crystal & space group & functional & result \\
\hline
GeSi4C5 & I-4 & HSE06 & computed Eg^dir 2.92 eV; bandgap calculated with spin–orbit coupling (SOC) 2.31 eV; mass density 3.85 g/cm^3; ΔE vs. competing phases 79 meV/atom \\
Cs2CuAlCl5F & P21/m & HSE06 & computed Eg^dir 4.92 eV; bandgap calculated with spin–orbit coupling (SOC) 4.83 eV; mass density 2.36 g/cm^3; ΔE vs. competing phases 25 meV/atom \\
orthorhombic NiPtP₄ & Pna2₁, No. 33 & HSE06 & computed Eg^dir 1.01 eV; bandgap calculated with spin–orbit coupling (SOC) 0.82 eV \\
MgCdTe2 & R3m & HSE06+D3 & computed Eg^dir 2.34 eV; bandgap calculated with spin–orbit coupling (SOC) 2.05 eV; mass density 4.95 g/cm^3; ΔE vs. competing phases 37 meV/atom \\
monoclinic Zn₆GaHfSnO₄N₅ & Cc, No. 9 & HSE06 & computed Eg^dir 2.02 eV; mass density 6.47 g/cm^3 \\
LuOF & R-3m & HSE06 & computed Eg^dir 7.01 eV; bandgap calculated with spin–orbit coupling (SOC) 6.93 eV \\
orthorhombic MgSn₂O₅ & Cmcm, No. 63 & HSE06 & computed Eg^dir 3.84 eV; bandgap calculated with spin–orbit coupling (SOC) 3.67 eV; mass density 5.49 g/cm^3; ΔE vs. competing phases 46 meV/atom \\
GeTeSe & Cc & HSE06 & computed Eg^dir 1.94 eV; bandgap calculated with spin–orbit coupling (SOC) 1.38 eV \\
monoclinic Mg(BF₄)F & C2/c, No. 15 & HSE06 & computed Eg^dir 10.05 eV \\
Hf2TeS3 & P-3m1 & HSE06 & computed Eg^dir 0.81 eV; bandgap calculated with spin–orbit coupling (SOC) 0.49 eV \\
alpha-oxovanadium(IV) sulfate & P4/n, No. 85 & r²SCAN+U+rVV10 & computed Eg^dir 2.20 eV \\
cubic MgCr₂O₇ (magnesium bichromate) & Pa-3, No. 205 & HSE06 & computed Eg^dir 3.79 eV \\
monoclinic BaLaInHfO₆ & Pc, No. 7 & HSE06 & computed Eg^dir 5.97 eV \\
Hf2Ni2SnGe & P-4m2 & HSE06 & computed Eg^dir 0.57 eV; bandgap calculated with spin–orbit coupling (SOC) 0.50 eV \\
hexagonal Zn₂TiON₂ & P6₃mc, No. 186 & HSE06 & computed Eg^dir 3.87 eV; mass density 5.16 g/cm^3; ΔE vs. competing phases -1 meV/atom \\
hexagonal Sr₂Sn & P-62m, No. 189 & HSE06 & computed Eg^dir 0.06 eV; bandgap calculated with spin–orbit coupling (SOC) 0.00 eV \\